Simulation summary

Calculations on KLaCd2Te4 (P-3m1) with r2SCAN+rVV10 yield a calculated least direct gap of 1.52 eV.